Simulation summary

We ran AM05 on VTaC2 (I41/amd, #141) and found that its DOS within ~0.2 eV of EF is 0.487 states/eV per atom.
When Sn2GeAl5 (P3m1, #156) is calculated with optB88-vdW, the DOS within ~0.2 eV of EF is 0.409 states/eV per atom.
We ran DFT-LDA on silicon carbide (P-6m2, #187) and found that its DOS within ~0.2 eV of EF is 0.284 states/eV per atom, its mean carrier speed at the Fermi energy is 10.77 10⁵ m/s and its relative total energy (Pmma phase taken as zero) is 823.0 meV atom⁻¹.
When Be2SbTaAs4 (Pmm2, #25) is calculated with r2SCAN meta-GGA, the DOS within ~0.2 eV of EF is 0.381 states/eV per atom.
We ran WC on MnFeCo2 (P4mm, #99) (uniaxial [100] strain of +1%) (remark: doubtful) and found that its DOS within ~0.2 eV of EF is 1.363 states/eV per atom, its mean carrier speed at the Fermi energy is 2.616 10⁵ m/s, its spin polarisation of the electronic states near the Fermi level is -17.61 %, its largest local spin magnetic moment μ_spin is 1.886 μB, its total energy per atom referenced to zero strain is 0.839 meV atom⁻¹ and its axial stress under uniaxial loading (tensile positive) is 3.165 GPa.
When Zr2CrSi6 (C222, #21) is calculated with DFT (PBE), the DOS within ~0.2 eV of EF is 0.348 states/eV per atom.
When barium acetylide (P6/mmm, #191) is calculated with r2SCAN+D3(BJ) (remark: doubtful), the DOS within ~0.2 eV of EF is 0.279 states/eV per atom.
When K2TeBrF6 (Fm-3m, #225) is calculated with MS2, the DOS within ~0.2 eV of EF is 0.382 states/eV per atom.
When L10 AuAg (uniaxial [100] strain of -1.5%) is calculated with PBE+D3(BJ), the DOS within ~0.2 eV of EF is 0.253 states/eV per atom, the mean carrier speed at the Fermi energy is 12.95 10⁵ m/s, the total energy per atom referenced to zero strain is 1.394 meV atom⁻¹ and the axial stress under uniaxial loading (tensile positive) is -2.304 GPa.
We ran DFT (PBE) on Na4Rh2HgSi (R3m, #160) and found that its DOS within ~0.2 eV of EF is 0.414 states/eV per atom.
We ran DFT-LDA on AlSn (P-6m2, #187) (uniaxial [0001] strain of -1.5%) and found that its DOS within ~0.2 eV of EF is 0.374 states/eV per atom and its axial stress under uniaxial loading (tensile positive) is -1.894 GPa.
When MnP-type nickel monosilicide (Pnma, #62) (under biaxial strain of +0.8% in the (001) plane) is calculated with DFT (PBE), the DOS within ~0.2 eV of EF is 0.278 states/eV per atom, the total energy per atom referenced to zero strain is 1.237 meV atom⁻¹ and the half-trace of the in-plane stress tensor (compression negative) is 2.133 GPa.
When RuCoTiSi6 (Imm2, #44) is calculated with r2SCAN meta-GGA, the DOS within ~0.2 eV of EF is 0.207 states/eV per atom.
We ran PBE+D3(BJ) on VZrSSe3 (P3m1, #156) and found that its DOS within ~0.2 eV of EF is 0.345 states/eV per atom, its spin polarisation of the electronic states near the Fermi level is 57.22 % and its largest local spin magnetic moment μ_spin is 1.132 μB.
When Co4Pt3Pd (Pmmm, #47) is calculated with revTPSS, the DOS within ~0.2 eV of EF is 0.941 states/eV per atom, the spin polarisation of the electronic states near the Fermi level is -61.26 % and the largest local spin magnetic moment μ_spin is 1.905 μB.
We ran DFT (PBE) on TiVC2 (R-3m) (-1% biaxial strain in the (11-20) plane) and found that its DOS within ~0.2 eV of EF is 0.412 states/eV per atom, its mean carrier speed at the Fermi energy is 4.103 10⁵ m/s, its total energy per atom referenced to zero strain is 3.734 meV atom⁻¹ and its half-trace of the in-plane stress tensor (compression negative) is -6.295 GPa.
When RuNiAl4 (R-3m, #166) is calculated with rSCAN, the DOS within ~0.2 eV of EF is 0.524 states/eV per atom.
When a two-dimensional structure of ferrous selenide (under an in-plane biaxial strain of -0.8%) is calculated with WC (remark: doubtful), the DOS within ~0.2 eV of EF is 0.701 states/eV per atom.
When ordered CdSe0.5Te0.5 (P4/mmm, #123) (at a pressure of 1.5 GPa) is calculated with MS2, the DOS within ~0.2 eV of EF is 0.297 states/eV per atom and the mean carrier speed at the Fermi energy is 4.629 10⁵ m/s.
We ran revTPSS on iron sesquioxide (R-3c, #167) and found that its DOS within ~0.2 eV of EF is 0.542 states/eV per atom, its spin polarisation of the electronic states near the Fermi level is -99.98 % and its largest local spin magnetic moment μ_spin is 0.938 μB. Measurements on Fe2O3 (hematite, R-3c) find an ordered moment of 4.9 μB (for Fe, bulk).
When PbHgSe2 (R-3m, #166) is calculated with PW91 (remark: doubtful), the DOS within ~0.2 eV of EF is 0.164 states/eV per atom.
When NiAuCo2In2 (P3m1) is calculated with rSCAN, the DOS within ~0.2 eV of EF is 0.621 states/eV per atom, the spin polarisation of the electronic states near the Fermi level is -36.54 % and the largest local spin magnetic moment μ_spin is 1.355 μB.
We ran optB88-vdW on dihafnium nitride (P42/mnm, #136) (at a pressure of 8 GPa) and found that its DOS within ~0.2 eV of EF is 0.427 states/eV per atom.
We ran DFT-LDA on TiNb (R-3m, #166) and found that its DOS within ~0.2 eV of EF is 1.606 states/eV per atom and its mean carrier speed at the Fermi energy is 4.047 10⁵ m/s.